Computed values

We ran rev-vdW-DF2 on NbGe₂Sb [P3m1] and found that its formation enthalpy is 0.27 eV per atom. When CoCO3 (sphaerocobaltite, R-3c) is measured, the formation enthalpy is -170.8 kcal/mol (298 K). We ran DFT-PBE on calcite-type cobalt carbonate (FM) and found that its formation enthalpy is -1.12 eV per atom. We ran MACE-MPA-0 (machine-learned potential) on GePb₉ [R3m] (remark: without LO-TO splitting) and found that its highest-frequency Γ mode without LO–TO splitting is 154 cm^-1. Measurements on CdAl2S4 (tetragonal, I-4) find a band gap of 4.2 eV (approximate). We ran hybrid DFT (HSE06) on spinel CdAl2S4 [Fd-3m] and found that its calculated VBM–CBM gap is 3.54 eV.